Computed values

MgZnF₄ (Cmcm) by hybrid DFT (HSE06) → calculated electronic band gap 7.20 eV
In₅Te₆(001) (C2/m) by r²SCAN+rVV10 → WF 4.28 eV
Ra4TiO6 (I4/mmm) by r²SCANh → calculated electronic band gap 2.64 eV
Ti8Ge16O47Te (P1), (100) surface by DFT (r2SCAN) → specific surface energy 0.63 J m⁻²
pyrochlore Gd₂Hf₂O₇ by DFT (r2SCAN) → heat of formation -3.80 eV/atom
Zn₁₁VO₁₂(112̄0) (R3) by the study of a molecule's splitting in DFT (r²SCAN, on a path from the gas that only a learned potential relaxed) (remark: on the Zn5VO6 side of (11−20)) → NH₃ dissociation barrier starting from the gas-phase molecule at the r2SCAN level 0.00 eV
KLuO₂ (R3̄m) by r²SCAN+rVV10 → net magnetic moment μ 0.00 μ_B/atom
La₆Cu₅Sb₈(101) (P222₁) by DFT (r2SCAN) → specific surface energy 0.95 J m⁻²
Ta₃Ru₈Sn₅ (C2/m) by DFT (r2SCAN) → modulus of rigidity 84 GPa, Young's modulus of elasticity 220 GPa
ZnInI₃ (P4₂/nmc) by r²SCAN+rVV10 → heat of formation -0.57 eV/atom
Cs5Mo4AsO16 (P-1) by DFT (r2SCAN) → modulus of rigidity 7 GPa, Young's modulus of elasticity 19 GPa
SrBi₂O₄ (C2/m) by r²SCAN+rVV10 → density 7.59 g/cc, energy relative to competing phases -23 meV atom⁻¹, cohesive energy Ec 4.51 eV/atom; vs experiment: density 7.392 g/cm³ (from XRD lattice parameters)
Th7Co4Ge2Si7 (Pm) by DFT (r2SCAN) → density 8.90 g/cc, energy relative to competing phases 58 meV atom⁻¹, cohesive energy Ec 5.77 eV/atom, DOS(EF) 0.55 per eV per atom
orthorhombic antiperovskite Sr₃SiO(001) by r²SCAN+rVV10 → specific surface energy 0.79 J m⁻²
Ca₅Ga₆O₁₄ (Cmc2₁) by DFT (r2SCAN) → bulk modulus B0 106 GPa
CsZr2N3 (P63/mmc) by DFT (r2SCAN) → modulus of rigidity 71.9 GPa, Young's modulus of elasticity 183 GPa